tetragonal SrZnPF (P4/nmm), Ge atom occupying a P lattice site, substituted fraction x = 1/8 / PBE / calculated widest gap near the Fermi level: 0.538 eV / calculated gap between filled and empty levels: 0.000 eV